{"compound": "CoAsO4", "space_group": "I41md, tetragonal", "method": "r²SCAN+U", "slope of ω(P) for the highest-energy phonon [cm-1/GPa]": 5.2, "−d ln ω_max/d ln V": 1.46, "min. Grüneisen γ (modes ≥ 50 cm-1)": -4.9, "B [GPa]": 242}
{"compound": "cubic HgTe", "space_group": "F-43m, cubic", "method": "r²SCAN+rVV10", "slope of ω(P) for the highest-energy phonon [cm-1/GPa]": 6.0, "−d ln ω_max/d ln V": 2.50, "min. Grüneisen γ (modes ≥ 50 cm-1)": 2.5, "B [GPa]": 43, "experimental value": "bulk modulus = 45.5 GPa"}